- PbTe2 in I4/mcm, (100) surface, 13.8 Å film: DFT-PBEsol electron affinity (EA) 4.5 eV
- Ba2LaTaO6 in R-3, #148, Ir_Ta, 1 in 4: r²SCAN+D3(BJ)-ATM energy of substitution 8.5 eV
- Ba3Sc2ZrO9 in P-3m1, #164, O_i^0, 30-atom cell, from the pure elements: DFT-PBEsol defect formation enthalpy ΔHf 0.6 eV
- La3Au2Ag3 in P-62m, #189, (10-10) face, 19.3 Å film: DFT-r2SCAN (remark: doubtful) D(E) averaged from about 0.2 eV below to about 0.2 eV above EF 0.745 states/eV per atom
- Ti2Ga in I4/mmm, #139, Sn_Ga, 1 in 9: DFT (LDA) (remark: doubtful: it includes the strain energy of another functional's geometry) energy of substitution 0.3 eV
- Sr2ZnNAs in P2_1/m, #11, (100) face, 19.5 Å film: HSE12s ionisation energy 2.6 eV
- Co3Pt3Ni in R3m, (11-20) surface, 5.3 Å film: DFT-r2SCAN calculated band gap Eg 0.0 eV
- VRhNiZn in P4mm, #99, (110) face, 3.8 Å film: DFT-r2SCAN WF 4.5 eV
- Sc3In2Te6 in C2/m, #12, (110) face, 5.9 Å film: DFT-PBEsol specific surface energy 0.5 J/m²
- Co2PdNi4 in R-3m, #166: DFT-r2SCAN heat of formation 0.1 eV atom⁻¹
- K4ThO4 in C2/m, #12: DFT-HSE06 calculated largest gap near EF 2.588 eV, calculated E_LUMO − E_HOMO 2.588 eV
- NbAu4 in R-3m, #166, (0001) face, 11.9 Å film: DFT (LDA) D(E) averaged from about 0.2 eV below to about 0.2 eV above EF 0.497 states/eV per atom
- Ti5Ru in P63/mmc: r²SCAN-L D(E) averaged from about 0.4 eV below to about 0.4 eV above EF 1.408 states/eV per atom
- BaZn2AsSb in P4/nmm, #129, (100) face, 7.3 Å film: DFT (LDA) D(E) averaged from about 0.2 eV below to about 0.2 eV above EF 0.426 states/eV per atom
- Sr3Ta2O7 in I4/mmm, #139, B_i^0, 24-atom cell: DFT-r2SCAN D(E) averaged from about 0.4 eV below to about 0.4 eV above EF 0.099 states/eV per atom
- MgLa2O4 in Cmce, #64, (110) face, 7.5 Å film: DFT (LDA) (remark: doubtful: it includes the strain energy of another functional's geometry) specific surface energy 1.5 J/m²
- Y5W2S12 in C2/m, #12: PET-OMat-S (machine-learned potential) bulk modulus B0 77 GPa
- ordered NbTe0.75Se0.25S in Pm, #6: SCAN+rVV10 D(E) averaged from about 0.4 eV below to about 0.4 eV above EF 0.741 states/eV per atom
- ZrNbO4F in P222_1, #17, S_O (next to 1 Nb), 1 in 16: SevenNet-0 (machine-learned potential) energy of substitution 3.0 eV
- ZnSnSi2O7 in C2/c, #15, Sn_i^0, 44-atom cell, from the pure elements: DFT-PBEsol defect formation enthalpy ΔHf 3.9 eV
- BaMgY2O5 in Immm, (100) surface, 5.6 Å film: vdW-DF-cx (remark: doubtful: it includes the strain energy of another functional's geometry) specific surface energy 1.6 J/m²
- Al4N2PAs in R3m, #160, P_As^0, 32-atom cell, from the pure elements: DFT-PBEsol defect formation enthalpy ΔHf -0.6 eV
- AgHg2I5 in P1, #1, Hg_I^0 (site 4 of 5), 32-atom cell, from the pure elements: DFT-r2SCAN (remark: doubtful: it includes the strain energy of another functional's geometry) defect formation enthalpy ΔHf 1.4 eV
- HfZr4Zn in P4/mmm, #123: DFT-r2SCAN D(E) averaged from about 0.2 eV below to about 0.2 eV above EF 1.235 states/eV per atom
- YBiSe in P4/nmm, (100) surface, 6.3 Å film: DFT-HSE06 (remark: doubtful: it includes the strain energy of another functional's geometry) specific surface energy 0.7 J/m²
- platinum pernitride in Pa-3, #205, Zr_Pt, 1 in 8: DFT-r2SCAN lattice parameter a 4.879 Å, average distance from the dopant site to its 6 nearest neighbors 2.208 Å, atomic volume change ΔΩ/Ω0 3.151 %
- Y2NiZn in Fm-3m, #225, Cu_Ni, 1 in 8: DFT-r2SCAN energy of substitution 0.2 eV
- Ti2MnF9 in P-3m1, #164, Zr_Ti, 25% Zr: DFT-r2SCAN lattice parameter a 5.676 Å, cell length c 6.882 Å, average distance from the dopant site to its 6 nearest neighbors 2.015 Å, atomic volume change ΔΩ/Ω0 4.293 %
- Y5Ir2Sb in Fmmm, #69, Ir_Sb^0, 32-atom cell, from the pure elements: PET-MAD-S 1.6 (machine-learned potential) defect formation enthalpy ΔHf 1.4 eV
- MgVO3 in Cmcm, #63: r²SCAN+D3(BJ)-ATM highest spin magnetic moment among all atomic sites 0.779 μB
- Zr3CuAl3Si2 in P-62m: DFT-PBEsol bulk modulus B0 136 GPa
- Cs2K2ZnSb2 in R-3m, #166, Sb_Zn^0, 28-atom cell: DFT-r2SCAN net μ_spin per cell 1 μB, highest spin magnetic moment among all atomic sites 0.205 μB